Computed values

| formula | space group | functional | incompressibility [GPa] |
|---|---|---|---|
| TiZnCs2Te4 | I-42m, tetragonal | PET-OMat-S (machine-learned potential) | 15 |
| Al5Nb | P6_322, hexagonal | PBEsol | 110 |
| Ta5Sc | Cmmm, orthorhombic | PET-OMAD-S (machine-learned potential) | 146 |
| CoBa3N2O | P4/mmm, tetragonal | SevenNet-0 (machine-learned potential) | 48 |
| CuBa2O2F | R-3m, rhombohedral | PET-OMAD-S (machine-learned potential) | 52 |
| In7NAs6 | R3, rhombohedral | PET-OMat-S (machine-learned potential) | 53 |
| BiIr2Ti2Sb | P-4m2, tetragonal | PBEsol | 162 |
| Ga2Ru3Mn | P-3m1, trigonal | SevenNet-0 (machine-learned potential) | 194 |
| CuAuCa2P2 | P-6m2, hexagonal | SevenNet-0 (machine-learned potential) | 76 |
| RuIrGe4 | P4/mmm, tetragonal | MACE-MPA-0 (machine-learned potential) | 139 |
| AlGaIn2Sb4 | R3m, rhombohedral | PET-OMAD-S+D3(BJ) (machine-learned potential) | 50 |
| Bi2CdSr2 | Cmc2_1, orthorhombic | PBEsol | 29 |
| Al3P2Sb | Imm2, orthorhombic | PET-OMAD-S (machine-learned potential) | 70 |
| CdSr2B2O6 | C2/m, monoclinic | HISS | 107 |
| NiRh2CoLa2 | C2/m, monoclinic | PBEsol | 140 |
| CaSr4S5 | I4/mmm, tetragonal | SevenNet-l3i5+D3(BJ) (machine-learned potential) | 55 |
| wolframite-type gallium orthoniobate | - | PBEsol | 204 |
| TlY2RbS4 | P-6m2, hexagonal | PET-OMat-S (machine-learned potential) | 43 |
| BiLaSr2O6 | R-3, rhombohedral | PBEsol | 107 |
| KCa2InBr6 | R3 | MACE-MPA-0 (machine-learned potential) | 18 |
| YPdGa2Al4 | P4/mmm | MACE-MPA-0 (machine-learned potential) | 92 |
| AuNa3Te2 | R-3c, rhombohedral | PBEsol | 21 |
| PdPtZr2 | Cmmm, orthorhombic | PET-MAD-S 1.6 (machine-learned potential) | 132 |
| Zn2TiSe2S2 | Fmm2 | PET-OMat-S (machine-learned potential) | 33 |